Calculated properties

1. alpha-LiFeO2-type lithium indate, -2.4% biaxial strain in the (001) plane: GGA-PBEsol lattice strain Δd/d0 of the (001) planes 4.841 %
2. CoPtAl2 [P4/mmm], +1% biaxial strain in the (001) plane: GGA-PBE lattice strain Δd/d0 of the (001) planes -1.175 %
3. BaPbSn2O6 [I-42m], +3% biaxial strain in the (001) plane: GGA-PBE lattice strain Δd/d0 of the (001) planes -2.077 %
4. W3MoO12 [P4mm], -1.5% biaxial strain in the (001) plane: GGA-PBEsol lattice strain Δd/d0 of the (001) planes 1.528 %
5. Ga2PSb [P-4m2], +1% biaxial strain in the (001) plane: GGA-PBEsol lattice strain Δd/d0 of the (001) planes -0.886 %
6. Ba2ZrPbO6 [P4/mmm], +3% biaxial strain in the (001) plane: GGA-PBE lattice strain Δd/d0 of the (001) planes -1.545 %
7. Ni2Ag3Cu2Ga [Pmmm], -1% biaxial strain in the (001) plane: GGA-PBE (remark: doubtful) lattice strain Δd/d0 of the (001) planes 1.546 %
8. manganous oxide (MnO) [I-4m2], -0.75% biaxial strain in the (001) plane: DFT-LDA lattice strain Δd/d0 of the (001) planes 1.213 %
9. LiAu3 [I4/mmm], +0.75% biaxial strain in the (001) plane: GGA-PBE lattice strain Δd/d0 of the (001) planes -0.914 %
10. Sr2RuNbO6 [P4/mmm], -3% biaxial strain in the (001) plane: GGA-PBE lattice strain Δd/d0 of the (001) planes 1.537 %
11. Sr2ZrRuO6 [I4/m], +4.5% biaxial strain in the (001) plane: r²SCAN lattice strain Δd/d0 of the (001) planes -2.486 %
12. tungsten mononitride (WN) [I4/mmm], -1.2% biaxial strain in the (001) plane: GGA-PBE lattice strain Δd/d0 of the (001) planes 1.676 %
13. Ga5PAs4 [I-4], +1.5% biaxial strain in the (001) plane: GGA-PBE lattice strain Δd/d0 of the (001) planes -1.271 %
14. Si2GeSn [P-4m2], -0.75% biaxial strain in the (001) plane: GGA-PBE lattice strain Δd/d0 of the (001) planes 0.577 %
15. copper zinc tin selenide (Cu2ZnSnSe4) [I-42m], +0.8% biaxial strain in the (001) plane: GGA-PBEsol lattice strain Δd/d0 of the (001) planes -1.044 %
16. CuBS2 [I-42d], +0.5% biaxial strain in the (001) plane: GGA-PBEsol (remark: doubtful) lattice strain Δd/d0 of the (001) planes -0.443 %